Computed values

We ran PET-OMAD-S (machine-learned potential) on Hf2AgCu intermetallic (space group P4/mmm) and found that its elastic constant C44 is 58.65 GPa, its Poisson's ratio (Hill average) is 0.382, its longitudinal speed of sound in a polycrystal is 3.544 km/s, its transverse speed of sound in a polycrystal is 1.547 km/s and its elastic Debye temperature is 200.4 K. When Ti4Ni3 (space group P6/mmm) is calculated with PET-OMat-S (machine-learned potential), the elastic constant C44 is 40.29 GPa, the Poisson's ratio (Hill average) is 0.309, the longitudinal speed of sound in a polycrystal is 5.907 km/s, the transverse speed of sound in a polycrystal is 3.108 km/s and the elastic Debye temperature is 431.5 K.